Calculated properties

PET-OMAD-S (machine-learned potential) run on ScHfPt4Si2 [Amm2] finished: formation energy = -1.15 eV/atom
SOGGA run on Sr2Au2Bi [P4/mbm] finished: formation energy = -0.67 eV/atom
r²SCAN run on TaH2 (tantalum dihydride) [Fm-3m, cubic] finished: formation energy = -0.11 eV/atom
HSE run on hafnium tungsten palladium silicide (HfWPd2Si2) [Pmn21, orthorhombic] finished: formation energy = -0.67 eV/atom
r²SCAN run on GeInTe2 [R-3m, rhombohedral] finished: formation energy = -0.18 eV/atom
GGA-PBEsol run on ordered RbGaSe1.5S0.5 [P1, triclinic] finished: formation energy = -0.95 eV/atom
r2SCAN+D3(BJ) run on barium molybdenum fluoride (BaMo2F8) [Immm, orthorhombic] (remark: not the ground state) finished: formation energy = -2.99 eV/atom
GGA-PBEsol run on strontium calcium zinc silicide (SrCa2Zn2Si2) [R-3m, rhombohedral] finished: formation energy = -0.40 eV/atom
GAM run on Y4InGaO [Pm] (remark: doubtful: it includes the strain energy of another functional's geometry) finished: formation energy = -0.87 eV/atom
r²SCAN run on Sc5AgSe6S2 [R3m] finished: formation energy = -1.79 eV/atom
r²SCAN run on Hf3Se6Te2V [Pm, monoclinic] (remark: doubtful: it includes the strain energy of another functional's geometry) finished: formation energy = -1.20 eV/atom
GGA-PBEsol run on BC3V2W2 [Cm, monoclinic] finished: formation energy = 0.00 eV/atom
SCAN run on Rb-Ba-Hg-Bi compound RbBaHgBi [F-43m, cubic] (remark: doubtful: it includes the strain energy of another functional's geometry) finished: formation energy = -0.71 eV/atom
r²SCAN run on La-Au-Ag-Ga compound La4AuAg2Ga [R-3m, rhombohedral] finished: formation energy = -0.51 eV/atom
GGA-PBEsol run on Al2InIr2NiTi3 [Amm2, orthorhombic] finished: formation energy = -0.70 eV/atom
DFT-LDA run on AgCNO [R-3, rhombohedral] (remark: doubtful: it includes the strain energy of another functional's geometry) finished: formation energy = 0.26 eV/atom
r2SCAN+rVV10 run on titanium vanadium nickel silicide (TiV2NiSi2) [R-3m, rhombohedral] (remark: doubtful: it includes the strain energy of another functional's geometry) finished: formation energy = -0.06 eV/atom
r²SCAN run on HfZrV2S8 [C2/m], sheet, 1 layer (remark: doubtful: it includes the strain energy of another functional's geometry) finished: formation energy = -1.35 eV/atom
HSE run on Cu6BiAsS8 [F-43m] (remark: doubtful: it includes the strain energy of another functional's geometry) finished: formation energy = -0.21 eV/atom
PET-OMat-S+D3(BJ) (machine-learned potential) run on BrHIY [R3m, rhombohedral], ultrathin sheet, 1-layer slab finished: formation energy = -1.59 eV/atom
rMS-RPBEl run on calcium iron silicide (CaFe2Si2) [I4/mmm, tetragonal] (remark: doubtful: it includes the strain energy of another functional's geometry) finished: formation energy = -0.33 eV/atom
BLYP run on zirconium tantalum carbide (ZrTaC2) [Pmmn, orthorhombic] (remark: doubtful: it includes the strain energy of another functional's geometry) finished: formation energy = -0.84 eV/atom
GGA-PBEsol run on BiO2 (bismuth dioxide) [C2/c, monoclinic] finished: formation energy = -1.06 eV/atom
HSE run on Au2Rh2Ge2Se5S3 [Cm] finished: formation energy = -0.39 eV/atom
SevenNet-l3i5 (machine-learned potential) run on titanium niobium carbide (TiNbC) [R3m, rhombohedral] finished: formation energy = -0.58 eV/atom
rVV10 run on indium rhodium fluoride (InRhF6) [C2/m, monoclinic], ultrathin sheet, 1-layer slab finished: formation energy = -2.00 eV/atom
r²SCAN run on ZrPd4Zn5 [P4/mmm] finished: formation energy = -0.53 eV/atom
r2SCAN-L run on La-Ti-Ir-Ga compound LaTiIr2Ga [I-4m2, tetragonal] (remark: doubtful: it includes the strain energy of another functional's geometry) finished: formation energy = -0.85 eV/atom
rVV10 run on At7IPb4 [Cm, monoclinic] finished: formation energy = -0.73 eV/atom
PET-OMat-S (machine-learned potential) run on niobium nickel germanide (NbNiGe) [I4/mmm, tetragonal] finished: formation energy = -0.44 eV/atom
vdW-DF3-opt1 run on Rh-Ag compound RhAg8 [I4/mmm, tetragonal] (remark: doubtful: it includes the strain energy of another functional's geometry) finished: formation energy = 0.08 eV/atom
PET-MAD-S 1.6 (machine-learned potential) run on ordered CdS0.6Te0.4 [R3m, rhombohedral] finished: formation energy = -0.68 eV/atom